r2SCAN+rVV10 gives CsK4SbTe (P4/mmm, tetragonal) a formation energy of -0.84 eV/atom.
DFT-r2SCAN gives claudetite II (As2O3) a density of 4.03 g/cm³, an energy above competing phases of -118 meV/atom and a cohesive energy of 4.12 eV/atom. When it is measured, the density is 4020 kg/m³ (monoclinic (claudetite II)) and the cohesive energy is 4.1007 eV per atom (claudetite, 0 K).
derived from perturbation theory for the dielectric response (r2SCAN) predicts that LuSI (Pmmn, orthorhombic) has a birefringence within the layers of 0.097.
r2SCAN+rVV10 gives the sodium thallium chloride NaTlCl2 (Fd-3m, cubic) a volume of 26.7 Å³/atom.